Calculated properties

At the optB88-vdW//rev-vdW-DF2 level, oxygen adatom on CO-precovered ruthenium (0001) (7.9 × 10¹⁴ CO per cm²) (1.02 nm² cell) (remark: the same calculation in rev-vdW-DF2 missed its lab check on clean surfaces) shows a ΔE_form (ref. H2O(g) and H2(g)) of -0.24 eV and a change in adsorption energy relative to the clean surface (positive = weaker binding) of 0.45 eV.